Relaxed structures from a DFT study of the reaction O-H* + SiHMe(OEt)2 → O-SiHMe(OEt)* + EtOH (first ligand exchange) on α-cristobalite SiO2(101) with 4.9 single silanols per nm²

They can include metastable forms, forms that only their symmetry keeps from distorting, and reference structures, such as a clean host or a free molecule. Many lattices were held, and may come from another functional. Learned potentials proposed many of the starting structures, and made any amorphous part.

A slab (3 C, 24 H, 65 O and 33 Si atoms), relaxed in r2SCAN+rVV10 with the first 40 atoms held:
125
Lattice="12.8567 0 0 -2.0524 12.6918 0 0 0 27.5" pbc="T T F"
H 7.08 2.814 6
H 3.353 5.987 6
H -0.375 9.16 6
H 8.755 12.333 6
H 1.73 0.184 6.474
H 10.859 3.357 6.474
H 7.132 6.53 6.474
H 3.405 9.703 6.474
O 5.86 1.102 7.332
O 2.133 4.275 7.332
O 11.262 7.448 7.332
O 7.535 10.621 7.332
Si 6.589 2.542 7.355
Si 2.862 5.715 7.355
Si -0.866 8.888 7.355
Si 8.264 12.061 7.355
Si 2.254 0.295 7.843
O 9.267 0.518 7.773
Si 11.383 3.467 7.843
O 5.539 3.691 7.773
Si 7.656 6.64 7.843
O 1.812 6.864 7.773
Si 3.929 9.813 7.843
O 10.941 10.037 7.773
O 0 2.816 7.898
O 9.129 5.989 7.898
O 5.402 9.162 7.898
O 1.675 12.335 7.898
Si 5.232 0.017 8.345
O 2.383 1.84 8.29
Si 1.505 3.19 8.345
O 11.512 5.013 8.29
Si 10.634 6.363 8.345
O 7.785 8.186 8.29
Si 6.907 9.536 8.345
O 4.058 11.358 8.29
O 7.806 2.577 8.414
O 4.078 5.75 8.414
O 0.351 8.923 8.414
O 9.481 12.096 8.414
Si 9.107 1.722 8.848
O 10.409 2.678 8.864
Si 5.377 4.89 8.855
O 6.679 5.847 8.866
Si 1.651 8.067 8.858
O 2.956 9.019 8.866
Si 10.776 11.238 8.852
O -0.773 12.189 8.867
O 5.278 0.642 9.83
O 1.537 3.833 9.823
O 10.666 7.009 9.822
O 6.908 10.156 9.835
O 8.929 1.155 10.349
O 5.179 4.297 10.347
O 10.532 10.677 10.347
O 1.456 7.522 10.369
O 0.09 2.151 11.224
O 9.155 5.368 11.206
O 1.747 11.668 11.227
Si 4.596 0.386 11.264
Si 0.868 3.573 11.262
Si 9.973 6.767 11.252
O 5.458 8.537 11.324
Si 6.257 9.946 11.295
O 3.568 1.599 11.562
O -0.155 4.777 11.596
O 8.972 7.986 11.585
O 5.27 11.183 11.616
Si 9.405 1.4 11.876
Si 5.643 4.509 11.886
Si 1.907 7.719 11.915
Si 11.042 10.864 11.872
O -0.343 10.231 12.023
O 10.867 0.774 12.144
O 7.124 3.916 12.138
O 9.533 2.971 12.234
O 5.74 6.077 12.246
O 3.374 7.103 12.168
O 2.011 9.277 12.343
O -1.678 12.426 12.274
O 5.735 0.409 12.415
Si 12.42 1.126 12.373
O 2.025 3.58 12.395
Si 8.665 4.327 12.354
O 11.122 6.747 12.392
Si 4.925 7.461 12.423
O 7.437 9.971 12.401
Si 1.175 10.66 12.368
Si 3.341 2.696 12.732
Si -0.405 5.895 12.743
O 8.333 0.66 12.827
O 4.605 3.702 12.838
O 0.848 6.913 12.841
Si 8.743 9.088 12.753
Si 5.052 12.303 12.764
O 10.02 10.079 12.852
O -0.201 1.833 13.828
O 8.892 5.026 13.814
O 1.277 11.452 13.781
O 5.116 8.048 13.923
H 3.188 0.952 14.116
O 3.018 1.908 14.125
H 9.801 4.99 14.147
H 0.707 1.793 14.163
O -0.741 5.156 14.158
H 8.68 7.417 14.244
H 6.021 8.243 14.203
O 8.407 8.339 14.159
O 4.916 11.58 14.192
H -0.43 4.247 14.259
H 1.822 11.099 14.523
H 2.635 8.295 14.774
H 5.231 1.163 15.419
H 1.078 8.892 15.401
C 2.071 8.525 15.678
Si 4.32 11.686 15.706
O 2.936 10.785 15.794
H 6.886 1.371 15.992
C 5.988 0.755 16.096
H 1.942 7.599 16.245
C 2.816 9.536 16.512
H 5.302 11.071 16.624
H 3.819 9.168 16.756
H 5.616 0.866 17.118
H 2.289 9.745 17.449

A slab (3 C, 24 H, 65 O and 33 Si atoms), relaxed in r2SCAN+rVV10 with the first 40 atoms held:
125
Lattice="12.8567 0 0 -2.0524 12.6918 0 0 0 27.5" pbc="T T F"
H 7.08 2.814 6
H 3.353 5.987 6
H -0.375 9.16 6
H 8.755 12.333 6
H 1.73 0.184 6.474
H 10.859 3.357 6.474
H 7.132 6.53 6.474
H 3.405 9.703 6.474
O 5.86 1.102 7.332
O 2.133 4.275 7.332
O 11.262 7.448 7.332
O 7.535 10.621 7.332
Si 6.589 2.542 7.355
Si 2.862 5.715 7.355
Si -0.866 8.888 7.355
Si 8.264 12.061 7.355
Si 2.254 0.295 7.843
O 9.267 0.518 7.773
Si 11.383 3.467 7.843
O 5.539 3.691 7.773
Si 7.656 6.64 7.843
O 1.812 6.864 7.773
Si 3.929 9.813 7.843
O 10.941 10.037 7.773
O 0 2.816 7.898
O 9.129 5.989 7.898
O 5.402 9.162 7.898
O 1.675 12.335 7.898
Si 5.232 0.017 8.345
O 2.383 1.84 8.29
Si 1.505 3.19 8.345
O 11.512 5.013 8.29
Si 10.634 6.363 8.345
O 7.785 8.186 8.29
Si 6.907 9.536 8.345
O 4.058 11.358 8.29
O 7.806 2.577 8.414
O 4.078 5.75 8.414
O 0.351 8.923 8.414
O 9.481 12.096 8.414
Si 9.107 1.721 8.851
O 10.409 2.678 8.864
Si 5.377 4.889 8.852
O 6.679 5.847 8.866
Si 1.653 8.068 8.859
O 2.956 9.021 8.865
Si 10.775 11.238 8.85
O -0.774 12.188 8.868
O 5.276 0.645 9.829
O 1.53 3.829 9.825
O 10.666 7.006 9.823
O 6.912 10.169 9.828
O 5.177 4.281 10.337
O 10.518 10.67 10.34
O 8.928 1.156 10.353
O 1.475 7.533 10.379
O 0.078 2.155 11.235
O 9.171 5.352 11.21
O 1.731 11.672 11.202
Si 4.587 0.387 11.26
Si 0.863 3.573 11.267
Si 9.977 6.757 11.254
O 5.455 8.535 11.284
Si 6.249 9.948 11.28
O 3.566 1.602 11.566
O -0.153 4.783 11.603
O 8.965 7.97 11.585
O 5.253 11.174 11.608
Si 9.394 1.386 11.888
Si 5.641 4.5 11.873
Si 1.914 7.738 11.928
Si 11.03 10.857 11.864
O -0.356 10.221 12.005
O 7.123 3.911 12.128
O 10.859 0.767 12.158
O 5.742 6.073 12.207
O 3.384 7.138 12.212
O 9.521 2.955 12.257
O -1.689 12.418 12.264
O 5.721 0.395 12.416
Si 12.414 1.12 12.379
O 2.022 3.584 12.397
Si 8.663 4.318 12.357
O 11.126 6.752 12.396
Si 4.951 7.466 12.401
O 2.001 9.295 12.365
O 7.426 9.963 12.391
Si 1.154 10.677 12.352
Si 3.338 2.7 12.737
Si -0.398 5.903 12.748
Si 8.732 9.081 12.742
O 8.322 0.633 12.83
O 4.603 3.709 12.832
O 0.854 6.923 12.847
O 10.01 10.069 12.846
Si 5.032 12.285 12.768
O -0.194 1.811 13.838
O 8.88 5.03 13.813
O 1.246 11.483 13.757
O 5.237 8.054 13.889
O 3.005 1.928 14.132
H 6.17 8.184 14.117
O 8.374 8.334 14.148
H 3.243 0.988 14.166
H 0.72 1.773 14.16
H 9.781 4.977 14.164
O -0.726 5.173 14.169
H 8.678 7.423 14.249
O 4.89 11.548 14.185
H -0.403 4.27 14.282
H 1.787 11.088 14.487
H 3.041 8.549 14.798
H 0.602 9.09 15.113
O 2.859 10.457 15.592
C 2.676 9.025 15.71
Si 4.296 11.274 15.678
C 1.215 8.731 15.944
H 1.066 7.651 16.021
H 5.74 9.359 16.206
H 3.93 12.58 16.264
H 3.287 8.662 16.544
C 5.545 10.336 16.656
H 6.489 10.887 16.68
H 0.862 9.202 16.864
H 5.217 10.18 17.687

A slab (3 C, 24 H, 65 O and 33 Si atoms), relaxed in r2SCAN+rVV10 with the first 40 atoms held:
125
Lattice="12.8567 0 0 -2.0524 12.6918 0 0 0 27.5" pbc="T T F"
H 7.08 2.814 6
H 3.353 5.987 6
H -0.375 9.16 6
H 8.755 12.333 6
H 1.73 0.184 6.474
H 10.859 3.357 6.474
H 7.132 6.53 6.474
H 3.405 9.703 6.474
O 5.86 1.102 7.332
O 2.133 4.275 7.332
O 11.262 7.448 7.332
O 7.535 10.621 7.332
Si 6.589 2.542 7.355
Si 2.862 5.715 7.355
Si -0.866 8.888 7.355
Si 8.264 12.061 7.355
Si 2.254 0.294 7.843
O 9.266 0.518 7.774
Si 11.383 3.467 7.843
O 5.539 3.691 7.774
Si 7.656 6.64 7.843
O 1.812 6.864 7.774
Si 3.929 9.813 7.843
O 10.942 10.037 7.774
O 0 2.816 7.898
O 9.129 5.989 7.898
O 5.402 9.162 7.898
O 1.675 12.335 7.898
Si 5.232 0.017 8.345
O 2.383 1.84 8.29
Si 1.505 3.19 8.345
O 11.512 5.013 8.29
Si 10.634 6.363 8.345
O 7.785 8.186 8.29
Si 6.907 9.536 8.345
O 4.058 11.358 8.29
O 7.806 2.577 8.414
O 4.078 5.75 8.414
O 0.351 8.923 8.414
O 9.48 12.096 8.414
Si 10.775 11.238 8.849
Si 9.109 1.719 8.855
O 10.409 2.678 8.865
Si 5.379 4.893 8.856
O 6.681 5.848 8.866
Si 1.651 8.066 8.853
O 2.955 9.021 8.868
O -0.773 12.188 8.869
O 5.232 0.634 9.841
O 1.525 3.845 9.814
O 10.667 7.008 9.822
O 6.943 10.179 9.821
O 10.527 10.658 10.335
O 8.945 1.146 10.357
O 5.192 4.332 10.363
O 1.456 7.496 10.354
O 0.128 2.138 11.239
O 9.207 5.333 11.221
O 5.477 8.511 11.22
Si 4.604 0.408 11.314
Si 0.869 3.579 11.258
Si 9.991 6.751 11.257
Si 6.269 9.926 11.258
O 1.743 11.694 11.315
O -0.178 4.764 11.597
O 8.966 7.951 11.592
O 5.255 11.135 11.586
O 3.607 1.627 11.674
Si 9.425 1.362 11.892
Si 5.67 4.544 11.899
Si 1.928 7.691 11.891
Si 11.046 10.835 11.857
O -0.345 10.179 11.997
O 7.143 3.932 12.145
O 3.407 7.093 12.123
O 10.9 0.765 12.156
O 9.525 2.93 12.271
O 5.789 6.111 12.281
O 2.033 9.251 12.301
O -1.656 12.392 12.256
O 5.79 0.406 12.414
Si 12.46 1.103 12.382
O 2.042 3.644 12.363
Si 8.691 4.306 12.372
O 11.146 6.765 12.391
Si 4.949 7.486 12.367
O 7.425 9.937 12.39
Si 1.165 10.611 12.371
Si -0.393 5.893 12.741
Si 8.739 9.066 12.748
O 8.371 0.578 12.832
Si 3.344 2.78 12.79
O 0.883 6.883 12.83
O 10.015 10.058 12.838
Si 5.07 12.243 12.758
O 4.628 3.768 12.861
O -0.127 1.775 13.843
O 8.923 5.011 13.828
O 5.148 8.206 13.821
O 1.243 11.245 13.843
H 0.805 1.81 14.118
O 2.917 2.161 14.22
H 9.833 4.971 14.159
O -0.748 5.181 14.165
H 6.053 8.198 14.166
O 8.397 8.333 14.162
H 4.869 10.544 14.195
O 4.901 11.51 14.195
H -0.344 4.324 14.346
H 8.707 7.425 14.271
H 3.489 1.507 14.69
H 6.344 1.816 14.752
Si 1.622 11.455 15.409
O 4.287 0.293 15.522
C 6.012 1.954 15.785
H 5.287 2.771 15.805
H 2.667 10.497 15.834
H -0.663 12.049 16.073
C 5.417 0.68 16.333
H -0.371 10.319 16.29
H 4.099 12.561 16.316
H 6.877 2.248 16.384
C 0.075 11.311 16.404
H 5.07 0.824 17.363
H 0.267 11.477 17.467

A slab (3 C, 24 H, 65 O and 33 Si atoms), relaxed in r2SCAN+rVV10 with the first 40 atoms held:
125
Lattice="12.8567 0 0 -2.0524 12.6918 0 0 0 27.5" pbc="T T F"
H 7.08 2.814 6
H 3.353 5.987 6
H -0.375 9.16 6
H 8.755 12.333 6
H 1.73 0.184 6.474
H 10.859 3.357 6.474
H 7.132 6.53 6.474
H 3.405 9.703 6.474
O 5.86 1.102 7.332
O 2.133 4.275 7.332
O 11.262 7.448 7.332
O 7.535 10.621 7.332
Si 6.589 2.542 7.355
Si 2.862 5.715 7.355
Si -0.866 8.888 7.355
Si 8.264 12.061 7.355
Si 2.254 0.295 7.843
O 9.267 0.518 7.773
Si 11.383 3.467 7.843
O 5.539 3.691 7.773
Si 7.656 6.64 7.843
O 1.812 6.864 7.773
Si 3.929 9.813 7.843
O 10.941 10.037 7.773
O 0 2.816 7.898
O 9.129 5.989 7.898
O 5.402 9.162 7.898
O 1.675 12.335 7.898
Si 5.232 0.017 8.345
O 2.383 1.84 8.29
Si 1.505 3.19 8.345
O 11.512 5.013 8.29
Si 10.634 6.363 8.345
O 7.785 8.186 8.29
Si 6.907 9.536 8.345
O 4.058 11.358 8.29
O 7.806 2.577 8.414
O 4.078 5.75 8.414
O 0.351 8.923 8.414
O 9.481 12.096 8.414
Si 9.108 1.722 8.849
O 10.409 2.678 8.864
Si 5.378 4.89 8.854
O 6.679 5.848 8.866
Si 1.651 8.067 8.855
O 2.956 9.019 8.867
Si 10.777 11.238 8.852
O -0.773 12.19 8.867
O 5.271 0.639 9.832
O 1.536 3.832 9.824
O 10.666 7.011 9.82
O 6.904 10.158 9.836
O 8.935 1.153 10.349
O 5.184 4.298 10.346
O 10.542 10.672 10.346
O 1.449 7.508 10.359
O 0.096 2.145 11.226
O 9.157 5.367 11.202
Si 9.972 6.767 11.249
O 1.743 11.67 11.242
Si 4.594 0.387 11.271
Si 0.868 3.57 11.263
O 5.45 8.539 11.317
Si 6.254 9.947 11.297
O 3.572 1.603 11.575
O -0.163 4.767 11.597
O 8.969 7.983 11.584
O 5.268 11.181 11.632
Si 9.412 1.4 11.877
Si 5.65 4.514 11.884
Si 1.91 7.703 11.902
Si 11.049 10.858 11.873
O -0.338 10.224 12.037
O 7.128 3.915 12.138
O 3.376 7.078 12.142
O 10.872 0.774 12.152
O 9.539 2.971 12.232
O 5.755 6.083 12.241
O 2.022 9.259 12.323
O -1.672 12.42 12.272
O 5.737 0.414 12.416
Si 12.428 1.12 12.376
O 2.024 3.585 12.397
Si 8.67 4.326 12.352
O 11.122 6.747 12.389
Si 4.92 7.457 12.409
O 7.432 9.962 12.406
Si 1.186 10.643 12.375
Si 3.344 2.708 12.738
Si -0.408 5.891 12.739
O 8.339 0.662 12.827
O 4.607 3.717 12.836
O 0.851 6.9 12.832
Si 8.743 9.084 12.753
O 10.018 10.078 12.848
Si 5.052 12.313 12.772
O -0.184 1.821 13.832
O 8.9 5.028 13.81
O 1.319 11.384 13.811
O 5.088 8.046 13.912
O 3.014 1.942 14.14
H 9.81 4.99 14.142
H 3.276 1.011 14.189
H 0.73 1.786 14.153
O -0.748 5.161 14.159
H 8.688 7.41 14.239
H 5.989 8.208 14.222
O 8.419 8.335 14.162
O 4.908 11.635 14.213
H -0.417 4.261 14.275
H 1.928 10.987 14.479
H 2.579 7.813 14.987
H 1.045 8.684 15.191
O 3.068 10.386 15.586
C 1.91 8.272 15.716
Si 4.575 11.062 15.686
H 5.534 9.994 16.049
H 1.553 7.494 16.396
C 2.636 9.346 16.488
H 5.924 0.521 16.644
C 4.598 12.44 16.914
H 7.638 0.215 16.961
H 3.513 8.925 16.996
H 1.99 9.801 17.246
H 4.35 12.08 17.917
